DFT results

the (11$\bar{2}$0) Ta$_{3}$W$_{2}$Mo surface in P3m1 (thickness t = 4.6 Å) was studied in r2SCAN, where its E$_{vac}$ − E$_{F}$ equals 4.7 eV.